We ran r2SCAN meta-GGA on CuGd₃S₇Sn (space group P6₃, No. 173) and found that its rms displacement along one axis at 0 K (Gd) is 0.037 Å, its rms displacement along one axis at 0 K (Cu) is 0.052 Å, its rms displacement along one axis at 0 K (Sn) is 0.038 Å and its rms displacement along one axis at 0 K (S) is 0.052 Å.

We ran r2SCAN+U on NiO₃Pt (space group R-3, No. 148) and found that its rms displacement along one axis at 0 K (Ni) is 0.038 Å, its rms displacement along one axis at 0 K (Pt) is 0.024 Å and its rms displacement along one axis at 0 K (O) is 0.050 Å.

We ran r2SCAN meta-GGA on BaMg2(PO4)2 (space group R-3) and found that its rms displacement along one axis at 0 K (Ba) is 0.040 Å, its rms displacement along one axis at 0 K (Mg) is 0.049 Å, its rms displacement along one axis at 0 K (P) is 0.039 Å and its rms displacement along one axis at 0 K (O) is 0.055 Å.

We ran r2SCAN+rVV10 on Cs₆GaK₃Sb₄ (space group P6₃/mmc, No. 194) and found that its rms displacement along one axis at 0 K (Cs) is 0.053 Å, its rms displacement along one axis at 0 K (K) is 0.068 Å, its rms displacement along one axis at 0 K (Ga) is 0.049 Å and its rms displacement along one axis at 0 K (Sb) is 0.047 Å.

When O₂Si (space group I-43m, No. 217) is calculated with r2SCAN meta-GGA, the rms displacement along one axis at 0 K (Si) is 0.043 Å and the rms displacement along one axis at 0 K (O) is 0.063 Å.

We ran r2SCAN+rVV10 on BiK₂LaTe₄ (space group P2/m, No. 10) and found that its rms displacement along one axis at 0 K (K) is 0.065 Å, its rms displacement along one axis at 0 K (La) is 0.040 Å, its rms displacement along one axis at 0 K (Bi) is 0.040 Å and its rms displacement along one axis at 0 K (Te) is 0.042 Å.

When B₃KO₆Zn (space group P-1, No. 2) is calculated with r2SCAN meta-GGA, the rms displacement along one axis at 0 K (K) is 0.061 Å, the rms displacement along one axis at 0 K (Zn) is 0.044 Å, the rms displacement along one axis at 0 K (B) is 0.055 Å and the rms displacement along one axis at 0 K (O) is 0.061 Å.

When InS₆ScY₂ (space group R3, No. 146) is calculated with r2SCAN meta-GGA, the rms displacement along one axis at 0 K (Y) is 0.042 Å, the rms displacement along one axis at 0 K (Sc) is 0.048 Å, the rms displacement along one axis at 0 K (In) is 0.041 Å and the rms displacement along one axis at 0 K (S) is 0.053 Å.

When AlCr4Se8 (space group F-43m) is calculated with r2SCAN meta-GGA, the rms displacement along one axis at 0 K (Al) is 0.052 Å, the rms displacement along one axis at 0 K (Cr) is 0.047 Å and the rms displacement along one axis at 0 K (Se) is 0.043 Å.

When InS₃Si (space group P-31m, No. 162) is calculated with r2SCAN+rVV10, the rms displacement along one axis at 0 K (In) is 0.042 Å, the rms displacement along one axis at 0 K (Si) is 0.048 Å and the rms displacement along one axis at 0 K (S) is 0.052 Å.

When ussingite (AlHNa₂O₉Si₃) is calculated with r2SCAN meta-GGA, the rms displacement along one axis at 0 K (Na) is 0.069 Å, the rms displacement along one axis at 0 K (Al) is 0.045 Å, the rms displacement along one axis at 0 K (H) is 0.121 Å, the rms displacement along one axis at 0 K (Si) is 0.043 Å and the rms displacement along one axis at 0 K (O) is 0.061 Å.

When CoMn2O6 (space group C2/m) is calculated with r2SCAN+U+rVV10, the rms displacement along one axis at 0 K (Co) is 0.035 Å, the rms displacement along one axis at 0 K (Mn) is 0.036 Å and the rms displacement along one axis at 0 K (O) is 0.051 Å.

We ran r2SCAN+U+rVV10 on C4H6Mn2O6 (space group P21/c) and found that its rms displacement along one axis at 0 K (Mn) is 0.048 Å, its rms displacement along one axis at 0 K (H) is 0.153 Å, its rms displacement along one axis at 0 K (C) is 0.065 Å and its rms displacement along one axis at 0 K (O) is 0.066 Å.

When B₄CuO₁₀Y₂ (space group P2₁/c, No. 14) is calculated with r2SCAN meta-GGA, the rms displacement along one axis at 0 K (Y) is 0.034 Å, the rms displacement along one axis at 0 K (Cu) is 0.039 Å, the rms displacement along one axis at 0 K (B) is 0.049 Å and the rms displacement along one axis at 0 K (O) is 0.050 Å.

We ran r2SCAN+rVV10 on Bi₂GeSe₄ (space group R3m, No. 160) and found that its rms displacement along one axis at 0 K (Bi) is 0.037 Å, its rms displacement along one axis at 0 K (Ge) is 0.050 Å and its rms displacement along one axis at 0 K (Se) is 0.046 Å.

We ran r2SCAN+rVV10 on As₂PtRb₂ (space group Cmcm, No. 63) and found that its rms displacement along one axis at 0 K (Rb) is 0.055 Å, its rms displacement along one axis at 0 K (Pt) is 0.041 Å and its rms displacement along one axis at 0 K (As) is 0.048 Å.

When Ba3In(BO3)3 (space group R-3) is calculated with r2SCAN meta-GGA, the rms displacement along one axis at 0 K (Ba) is 0.036 Å, the rms displacement along one axis at 0 K (In) is 0.033 Å, the rms displacement along one axis at 0 K (B) is 0.053 Å and the rms displacement along one axis at 0 K (O) is 0.060 Å.

When BiO₆ScTe (space group P-31c, No. 163) is calculated with r2SCAN meta-GGA, the rms displacement along one axis at 0 K (Bi) is 0.033 Å, the rms displacement along one axis at 0 K (Sc) is 0.042 Å, the rms displacement along one axis at 0 K (Te) is 0.029 Å and the rms displacement along one axis at 0 K (O) is 0.057 Å.

We ran r2SCAN meta-GGA on Ag₂BInS₄ (space group I-4, No. 82) and found that its rms displacement along one axis at 0 K (Ag) is 0.054 Å, its rms displacement along one axis at 0 K (In) is 0.042 Å, its rms displacement along one axis at 0 K (B) is 0.060 Å and its rms displacement along one axis at 0 K (S) is 0.052 Å.

We ran r2SCAN meta-GGA on cubic O₃Pr₂ and found that its rms displacement along one axis at 0 K (Pr) is 0.032 Å and its rms displacement along one axis at 0 K (O) is 0.057 Å.

When AgAuP₃ (space group C2/m, No. 12) is calculated with r2SCAN meta-GGA, the rms displacement along one axis at 0 K (Ag) is 0.049 Å, the rms displacement along one axis at 0 K (Au) is 0.038 Å and the rms displacement along one axis at 0 K (P) is 0.048 Å.

We ran r2SCAN+rVV10 on SrCaMgP2 (space group Cmc21) and found that its rms displacement along one axis at 0 K (Sr) is 0.046 Å, its rms displacement along one axis at 0 K (Ca) is 0.051 Å, its rms displacement along one axis at 0 K (Mg) is 0.057 Å and its rms displacement along one axis at 0 K (P) is 0.052 Å.

We ran r2SCAN meta-GGA on BaGa₂H₂ (space group P-3m1, No. 164) and found that its rms displacement along one axis at 0 K (Ba) is 0.040 Å, its rms displacement along one axis at 0 K (Ga) is 0.044 Å and its rms displacement along one axis at 0 K (H) is 0.138 Å.

We ran r2SCAN meta-GGA on spinel CdO₄Rh₂ and found that its rms displacement along one axis at 0 K (Cd) is 0.037 Å, its rms displacement along one axis at 0 K (Rh) is 0.029 Å and its rms displacement along one axis at 0 K (O) is 0.050 Å.

We ran r2SCAN+rVV10 on C₁₂H₄F₆ (space group C2/c, No. 15) and found that its rms displacement along one axis at 0 K (C) is 0.063 Å, its rms displacement along one axis at 0 K (H) is 0.138 Å and its rms displacement along one axis at 0 K (F) is 0.075 Å.

When BaMgSbF (space group P4/nmm) is calculated with r2SCAN+rVV10, the rms displacement along one axis at 0 K (Ba) is 0.040 Å, the rms displacement along one axis at 0 K (Mg) is 0.059 Å, the rms displacement along one axis at 0 K (Sb) is 0.040 Å and the rms displacement along one axis at 0 K (F) is 0.067 Å.

When O₇PbTi₃ (space group P2₁/m, No. 11) is calculated with r2SCAN meta-GGA, the rms displacement along one axis at 0 K (Pb) is 0.036 Å, the rms displacement along one axis at 0 K (Ti) is 0.040 Å and the rms displacement along one axis at 0 K (O) is 0.057 Å.

When BiIn₂Te₄ (space group P4/nnc, No. 126) is calculated with r2SCAN+rVV10, the rms displacement along one axis at 0 K (Bi) is 0.040 Å, the rms displacement along one axis at 0 K (In) is 0.044 Å and the rms displacement along one axis at 0 K (Te) is 0.043 Å.

When ClCrO₄Sr₂ (space group Pbcm, No. 57) is calculated with r2SCAN+U, the rms displacement along one axis at 0 K (Sr) is 0.042 Å, the rms displacement along one axis at 0 K (Cr) is 0.039 Å, the rms displacement along one axis at 0 K (Cl) is 0.064 Å and the rms displacement along one axis at 0 K (O) is 0.061 Å.

We ran r2SCAN+rVV10 on fluorite-type Cl₂Sr and found that its rms displacement along one axis at 0 K (Sr) is 0.046 Å and its rms displacement along one axis at 0 K (Cl) is 0.059 Å.

We ran r2SCAN meta-GGA on BeNa₆S₄ (space group P6₃mc, No. 186) and found that its rms displacement along one axis at 0 K (Na) is 0.070 Å, its rms displacement along one axis at 0 K (Be) is 0.072 Å and its rms displacement along one axis at 0 K (S) is 0.056 Å.

When sanbornite (BaO₅Si₂) is calculated with r2SCAN meta-GGA, the rms displacement along one axis at 0 K (Ba) is 0.043 Å, the rms displacement along one axis at 0 K (Si) is 0.045 Å and the rms displacement along one axis at 0 K (O) is 0.064 Å.